Simulation summary

compound	space group	theory	result
Eu1 Na4 Se6 Si2	C2	r2SCAN+rVV10	separation of the two highest valence bands in the VBM spin channel 0.00 eV; energy distance to the opposite-spin VBM 2.27 eV
Pd7GaAs2	I4/mmm	r2SCAN	mean Bader charge on palladium atoms -0.14 e; mean Bader charge on gallium atoms 0.68 e; mean Bader charge on arsenic atoms 0.14 e
Al1 Co1 Cu2 O7 Sr2	Ima2	r2SCAN+U	mean atoms-in-molecules (AIM) basin volume for Sr 16.3 Å3; mean atoms-in-molecules (AIM) basin volume for Cu 9.6 Å3; mean atoms-in-molecules (AIM) basin volume for Co 10.7 Å3; mean atoms-in-molecules (AIM) basin volume for Al 3.6 Å3; mean atoms-in-molecules (AIM) basin volume for O 13.4 Å3
Pd1 Rb1 Se1	C2/m	r2SCAN+rVV10	volume-normalised absorption cross-section of a small spherical particle in water over 400–700 nm 14 μm²/μm³; volume-normalised absorption cross-section of a small spherical particle in water over 700–1350 nm 6.1 μm²/μm³